HfZrO4 (Pc), Al on Hf's site next to a vacancy of O, an ordered alloy, in its lowest form at each charge
functional: DFT-HSE06
remark: the supercell may bias an open shell's anisotropy; not checked against measurements
P_min (q = 0), lowest principal value of the elastic dipole tensor P_ij (P > 0 for expansion): -16.3 eV
intermediate principal elastic dipole component, charge 0 (sign convention: positive = expansive): -10.6 eV
largest eigenvalue of the defect force-dipole tensor at charge 0 (positive when the defect expands the lattice): -1.8 eV